[r2SCAN+rVV10] amorphous SiBCN containing 8 atomic percent hydrogen (modeled as Si28B24N54C8H10), reaction B-N + HBr → B-Br + H-N of one molecule with one B-N bond, at one 1.47 Å bond picked for a low product, with the attacked B bonded to 3 N, and the leaving N to 3 B at angles of 96° and 118° to the bond, at the transition state (remark: the glass is a bond-switching model; the attacked bond doesn't fully break): Bader charge on the attacked B atom = 2.25 e, q_Bader(leaving N) = -2.14 e, partial charge (Bader) on the molecule's Br = -0.41 e, Bader charge on the transferred H atom = 0.36 e